Simulation summary

PBEsol on rescaled r2SCAN geometries run on Al₃Hf [I4/mmm, tetragonal], unsupported nanowire of diameter 1.28 nm with its axis along [110], made, tI8 D0₂₂ lattice, 42 atoms per period, as Al₃₁Hf₁₁, at 300 K, current parallel to the wire (remark: not checked against measurements) finished: Sharvin conductance = 6.12 G₀, G_ballistic/A = 0.369 ×10¹⁵ S/m², per-area ballistic conductance ratio (G/A)/(G/A)_bulk = 0.799, electrical conductivity normalized to the bulk value for the same constant relaxation time = 0.328
r2SCAN+rVV10//rev-vdW-DF2 run on elementary step PF₃* + * → PF₂* + F* on Ni₂Al₃(101̄1) with Al termination (remark: not checked against measurements; an adsorbate has partly split) finished: reaction energy for separately adsorbed reactants and products = -0.87 eV
PBEsol ΔSCF on r2SCAN+rVV10 geometries run on clean monoclinic ZrO₂(1̄11) slab, Cl atom (bonded to 2 Zr of the surface) of reacted PCl3 (split into Cl2P (on O and Zr) and Cl (on Zr)), adsorbate coverage of 0.75 per nm² (remark: its lab check passed, but had no case like this; other products may be lower) finished: Cl 2p3/2 binding energy (referenced to the vacuum level of the adsorbate-free surface, calibrated to one measured line) = 203.35 eV
TASK run on interstitial O near the interface of SiO2 on Si0.5Ge0.5(001) strained to Si, 0.8 Å into the Si0.5Ge0.5 from interface 2, bonded to 2 Si at charge 0, bonded to 2 Si at charge -2 (remark: one site in one model; the defect moves or rebonds away from this site; not converged with the cell's size; its depth differs with its charge; the same calculation in HSE06 missed its lab check) finished: effective correlation energy U for defect charge q = -1 = -2.39 eV